DFT results

freestanding (111)-oriented ZrO2 thin film 6 cation layers thick, cut from the ferroelectric orthorhombic Pca2_1 phase, polar axis c, with 1 × (OH⁻ added on the positive face and H⁺ added on the negative face), doped with 1 La for Zr and 1 interstitial H per 46 Å² cell, dopants in the outermost cation layer at the polarization's negative face by r2SCAN+rVV10 (remark: not checked against measurements) -> mean CN_eff(La) 6.5, mean La bond distance 2.452 angstrom, mean QTAIM charge of La 2.20 e, d_min(La–H) 4.33 angstrom, average change in host bond vectors far from the dopant sites 0.00 angstrom